1. In<sub>3</sub>IrRh<sub>2</sub>Mg<sub>3</sub> (P-62m, #189): DFT (r2SCAN) abs(C<sub>Q</sub>) for Ir 52.7 MHz, highest Ir NQR frequency 26.3 MHz
2. P63/mmc V2AlC(0001) on R3c BiAlO3(11-20): r²SCAN+rVV10 with HSE06 band edges (remark: this method failed a lab check: a barrier's change between two metals on one substrate) n-type Schottky barrier height 0.87 eV
3. Bi<sub>4</sub>Ba<sub>8</sub>OF<sub>2</sub> (I4/mmm, #139), electrons: r²SCAN + spin-orbit coupling (remark: The undoped crystal's own electrons and holes change the coefficient by 10 μV/K or more up to 10¹⁹ per cm³ at 300 K, up to 10²⁰ at 600 K and up to 10²⁰ at 900 K, and the second set's often at heavier doping and lower temperature too. Those values, of which some even have their sign reversed, hang on the gap, and on giving electrons and holes the same relaxation time. r2SCAN usually makes a gap too narrow. HSE06 gives these bands a gap of 0.38 eV) maximum S²σ/τ at 300 K 2.3 ×10¹⁰ W/(m K² s), maximum S²σ/τ at 600 K 4.0 ×10¹⁰ W/(m K² s), maximum S²σ/τ at 900 K 8.5 ×10¹⁰ W/(m K² s)
4. AuNb<sub>2</sub>B<sub>2</sub> (Cmmm, #65): DFT (r2SCAN) main component V<sub>zz</sub> of the EFG tensor at Au 9.70 ×10²¹ V/m², quadrupole asymmetry parameter for gold 0.69
5. IrCoBiO<sub>6</sub> (P4<sub>2</sub>nm, #102): r²SCAN+U main component V<sub>zz</sub> of the EFG tensor at Ir 16.5 ×10²¹ V/m², quadrupole asymmetry parameter for iridium 0.49, abs(C<sub>Q</sub>) for Ir 325 MHz, highest Ir NQR frequency 169 MHz
6. Ir<sub>2</sub>TiY<sub>2</sub> (C2/c, #15): DFT (r2SCAN) main component V<sub>zz</sub> of the EFG tensor at Ir -23.6 ×10²¹ V/m², quadrupole asymmetry parameter for iridium 0.62, abs(C<sub>Q</sub>) for Ir 466 MHz, highest Ir NQR frequency 248 MHz
7. VAuSe<sub>2</sub> (P6<sub>3</sub>/mmc, #194): r²SCAN + spin-orbit coupling magnetic anisotropy constant K -0.50 MJ/m³, magneto-crystalline anisotropy energy E<sub>MCA</sub> -0.26 meV per magnetic atom
8. GaCo<sub>2</sub>Ca<sub>2</sub> (Immm, #71): r²SCAN + spin-orbit coupling μ<sub>orb</sub> of Co (spins ∥ [1 −0.29 0]) 0.080 μB
9. Ba20Ru11IrO48 (Pm): DFT (r2SCAN) main component V<sub>zz</sub> of the EFG tensor at Ir 36.5 ×10²¹ V/m², quadrupole asymmetry parameter for iridium 0.00, abs(C<sub>Q</sub>) for Ir 719 MHz, highest Ir NQR frequency 360 MHz
10. FeV2O4 (Fd-3m): r²SCAN0 magnetic moment 0.00 μ_B/atom; vs experimental value: saturation moment per atom 0.151 μB (spinel, 4 K)
11. Al<sub>2</sub>IrNiFe<sub>2</sub>Mn<sub>2</sub> (P-4m2, #115): DFT (r2SCAN) main component V<sub>zz</sub> of the EFG tensor at Ir -4.39 ×10²¹ V/m², quadrupole asymmetry parameter for iridium 0.84, abs(C<sub>Q</sub>) for Ir 86.7 MHz, highest Ir NQR frequency 48.2 MHz
12. vertical PbBi<sub>2</sub>Te<sub>4</sub>/WS<sub>2</sub> heterostructure of monolayers: r²SCAN+rVV10 interfacial dipole shift -0.041 eV
13. Ni<sub>9</sub>Mg<sub>2</sub>Y (R-3m, #166), neutral magnesium vacancy, Mg-rich limit: DFT (r2SCAN) (remark: ends as Ni on Mg's site, 4.4 Å from a vacancy of Ni) net moment change 1.3 μB
14. AlGdCaO<sub>4</sub> (I4mm, #107): r²SCAN + spin-orbit coupling magnetic anisotropy constant K 0.19 MJ/m³, magneto-crystalline anisotropy energy E<sub>MCA</sub> 0.095 meV per magnetic atom
15. TiFe<sub>2</sub>Sr<sub>3</sub>O<sub>9</sub> (P-3m1, #164): DFT (r2SCAN) Curie transition temperature 291 K
16. Ti<sub>2</sub>MgSe<sub>4</sub> (C2/m, #12): r²SCAN + spin-orbit coupling magnetic anisotropy constant K 0.34 MJ/m³, magneto-crystalline anisotropy energy E<sub>MCA</sub> 0.16 meV per magnetic atom
17. HgYbF<sub>4</sub> (P4/mmm, #123): DFT (r2SCAN) main component V<sub>zz</sub> of the EFG tensor at Hg -8.72 ×10²¹ V/m², quadrupole asymmetry parameter for mercury 0.00, abs(C<sub>Q</sub>) for Hg 81.6 MHz, highest Hg NQR frequency 40.8 MHz
18. chalcopyrite AgAlS2 (I-42d), interstitial Al: hybrid DFT (HSE06) (remark: further charges may be stable) ε(+/3+) − E<sub>v</sub> 1.64 eV, E<sub>c</sub> − ε(+/3+) 1.51 eV
19. C<sub>12</sub>H<sub>8</sub>O<sub>2</sub> (P2<sub>1</sub>/c, #14): r²SCAN+rVV10 shifted to the HSE06 gap optical constant n at 589 nm 4.40
20. Zn<sub>2</sub>AuCa<sub>3</sub> (P4/mmm, #123), 197Au Mössbauer spectrum: DFT (r2SCAN) quadrupole splitting ΔE<sub>Q</sub> of Au -0.62 mm/s, main component V<sub>zz</sub> of the EFG tensor at Au -5.80 ×10²¹ V/m², quadrupole asymmetry parameter for gold 0.00
21. SnPt<sub>14</sub>Pd (Amm2, #38): DFT (r2SCAN) quadrupole asymmetry parameter for tin 0.15
22. Mn<sub>3</sub>Nb<sub>3</sub>Ge<sub>2</sub>Si (P-62m, #189): r²SCAN + spin-orbit coupling orbital moment per Nb atom (M ∥ c) -0.004 μB, orbital moment per Mn atom (M ∥ c) 0.024 μB, orbital moment per Si atom (M ∥ c) -0.001 μB, Mn orbital moment for magnetization along the b axis 0.021 μB, Si orbital moment for magnetization along the b axis -0.003 μB
23. V<sub>2</sub>CrS<sub>4</sub> (C2/m, #12), neutral vanadium vacancy, V-rich limit: DFT (r2SCAN) (remark: ends as Cr on V's site beside a vacancy of Cr) formation energy 2.90 eV
24. UPa<sub>3</sub>Cs<sub>2</sub>O<sub>12</sub> (R-3m, #166): DFT (r2SCAN) Curie transition temperature 25 K, spin stiffness D 444 meV Å², micromagnetic exchange constant 0.38 pJ/m